| Formula | System | Theory | Remark | Result |
|---|---|---|---|---|
| Sn at the Σ7 (21-30)[0001] symmetric tilt grain boundary in hcp Ru | most stable site, one solute atom per 0.61 nm² | r2SCAN meta-GGA | - | shortest Sn–Ru interatomic distance involving the solute 2.71 Å; q_Bader of the Sn solute 0.60 e; volume of the Voronoi polyhedron around the Sn solute 17.6 Å³ |
| Sn_Ru at the Σ3 (112)[1-10] STGB in CsCl-type RuAl | most favorable segregation site, 1 solute per 0.87 nm² | r2SCAN meta-GGA | the host has moments that may be an artifact | shortest Sn–Ru interatomic distance involving the solute 2.61 Å; shortest Sn–Al interatomic distance involving the solute 2.71 Å; q_Bader of the Sn solute -0.31 e; volume of the Voronoi polyhedron around the Sn solute 15.2 Å³ |